Computed values

rhombohedral NbSi4C5 (R3m, No. 160)
functional: r2SCAN
unit-cell parameter a: 3.125 Å
length of lattice vector c: 39.43 Å

SrSnH6 (R-3)
functional: r2SCAN-L
strong optical absorption onset E_onset at 10 μm⁻¹: 3.287 eV
589 nm reflectivity: 17.34 %
real part of the complex refractive index at 589 nm: 2.427
extinction coefficient at 589 nm: 0.000
real part of the complex refractive index at 193 nm: 1.849
extinction coefficient at 193 nm: 1.730

intermetallic Y4PdCu2Zn, slab model of the (11-20) surface, ≈7-Å-thick layer, film plane {110} in the underlying cubic frame
functional: PBEsol
workfunction: 3.35 eV

orthorhombic intermetallic Hf4IrZn3 (Pmmm, No. 47)
functional: optB88-vdW
electronic DOS in a window of about ±0.4 eV centered on the Fermi energy: 0.549 states/eV per atom

Sc4RhPdGa2 (R-3m), Y substituting for Sc (next to 4 Ga, 3 Pd and 1 Rh), 1 in 16
functional: HSE06
substitution energy: 0.23 eV

TaCr2 (Fd-3m)
functional: optPBE-vdW
electronic DOS in a window of about ±0.4 eV centered on the Fermi energy: 1.095 states/eV per atom

BaGaGe (P-6m2)
functional: r2SCAN
cell volume per atom: 27.8 A^3/atom

monoclinic rubidium sodium thorium oxide (Rb2Na2ThO4) (C2/m, No. 12), Ca-on-Na substitution (CaNa), 1 out of 6
functional: PBEsol
calculated largest energy gap near the Fermi level: 1.691 eV
calculated energy gap between occupied and unoccupied states: 0.000 eV

rhombohedral tantalum titanium carbide (Ta3Ti2C5) (R-3m, No. 166)
functional: SG4
electronic DOS in a window of about ±0.4 eV centered on the Fermi energy: 0.295 states/eV per atom

tetragonal gold copper germanide (Au4Cu4Ge) (I4/mmm, No. 139), Cd-on-Au substitution (CdAu), 1 out of 12
functional: PBEsol
electronic DOS in a window of about ±0.4 eV centered on the Fermi energy: 0.300 states/eV per atom

tetragonal intermetallic WCr4 (I4/m, No. 87), neutral W-on-Cr antisite defect (WCr), supercell size: 25 atoms, chemical potential limit: W-rich
functional: r2SCAN
ΔE_f: 0.41 eV

tetragonal LaNiSiN (P4/nmm, No. 129)
functional: PBEsol+DMFT
largest long-lived d-shell local moment in the paramagnetic state: 0.063 μ_B
maximum instantaneous local moment of a d shell: 0.985 μ_B

orthorhombic ordered Mg0.5Hg0.5S(010) surface (Pmc21, No. 26), d_slab = 14.0 Å
functional: r2SCAN
γ_surf: 0.25 J/m2

cubic FrCsTeCl6 (F-43m, No. 216)
functional: HSE06
calculated bandgap energy: 3.58 eV

ScFeGe (P4/nmm), Pt substituting for Fe, 1 in 8
functional: r2SCAN
remark: doubtful
substitution energy: -0.92 eV

trigonal titanium niobium aluminum carbide (TiNb5Al2C4) (P-3m1, No. 164), neutral Nb-on-Ti antisite defect (NbTi), supercell size: 48 atoms, reference: pure elements
functional: r2SCAN
ΔE_f: 0.62 eV